Calculated properties

According to PBEsol, LuFe6Ge3Si3 in P-6m2, no. 187 (uniaxial strain ∥ [0001]: +2.4%) has an average volume per atom of 13 Å3/atom.
According to PET-OMat-S (machine-learned potential), Sr5Bi3 in P63/mcm, no. 193 (+1.5% strain along the [11-20] axis, no transverse cell relaxation) has an E(ε) − E(0) of 1.757 meV per atom and a longitudinal stress in uniaxial tension (+) or compression (−) of 0.936 GPa.